Computed values

compound; symmetry; case; method; remark; result
tetragonal CaLaSe₂; I4₁/amd, #141; (001)-oriented surface, film 11.9 angstroms in thickness; r2SCAN+SOC; doubtful: it includes the strain energy of another functional's geometry; surface energy 0.5 J/m²
hexagonal Ta₂RhAl₃; P6₃/mmc, #194; vanadium-on-tantalum substitution, 1 out of 12; GGA-PBEsol; -; density of states within about 0.4 eV of the Fermi level 0.615 states/eV per atom
MgAg2Cu; I-4m2; -; HSE; -; density of states within about 0.4 eV of the Fermi level 0.241 states/eV per atom
orthorhombic InAlPAs; I2₁2₁2₁, #24; tin-on-aluminum substitution (Sn_Al), 1 out of 8; DFT-LDA; -; "theoretical widest gap near the Fermi level 0.776 eV; theoretical gap between filled and empty levels 0.000 eV"
CdHgZn2Te4; R3m; Ag substituting for Zn (site 2 of 2), 1 in 8; PET-OMat-S (machine-learned potential); -; substitution energy 0.8 eV
cubic NbW₂Mo; F4̄3m, #216; (110)-oriented surface, film 4.5 angstroms in thickness; TASK; -; work function 4.0 eV
Zn3Ga2Si3N8; Cmm2; neutral Zn-on-Ga antisite (next to 2 N), 32-atom cell; r2SCAN+D4; doubtful; "net spin moment of the cell 0.333 μB; largest spin moment on one atom 0.133 μB"
TaNiSi; Pnma; (100) surface, 6.2 Å film; r²SCAN; -; theoretical band gap 0.0 eV
tetragonal ordered Mg₀.₈Zn₀.₂Ag; P4/mmm, #123; -; PET-OMat-S (machine-learned potential); -; energy of formation -0.2 eV per atom
monoclinic SrPt₃P; C2/m, #12; neutral interstitial platinum (Ptᵢ), 30-atom host supercell, chemical potentials taken from the elemental phases; SCAN+rVV10; doubtful: it includes the strain energy of another functional's geometry; defect formation energy 0.6 eV
TiPd; -; slab cut parallel to the (100) plane, t ≈ 11 Å, outermost Pd atoms replaced with Ni; GGA-PBEsol; -; theoretical band gap 0.0 eV
orthorhombic La₂Zn₄SnGe₃; C222, #21; aluminum-on-germanium substitution (Al_Ge) (4-fold site), 1 out of 9; HSE; doubtful: it includes the strain energy of another functional's geometry; substitution energy -0.4 eV
rhombohedral ordered Ag₃In₀.₅Al₀.₅; R3̄, #148; neutral interstitial indium (Inᵢ), 32 atoms per supercell; TM; -; density of states within about 0.4 eV of the Fermi level 0.279 states/eV per atom
tetragonal Zr₂TiCu; P4/mmm, #123; (110)-oriented surface, film 8.7 angstroms in thickness; HSE; doubtful: it includes the strain energy of another functional's geometry; surface energy 1.7 J/m²
Mg7Sn; I4/mmm; (100) surface, 4.5 Å film; GGA-PBEsol; -; surface energy 0.8 J/m²
monoclinic HfTi₄C₂N₃; C2/m, #12; (001)-oriented surface, film 9.7 angstroms in thickness; r2SCAN+SOC; -; density of states within about 0.2 eV of the Fermi level 0.354 states/eV per atom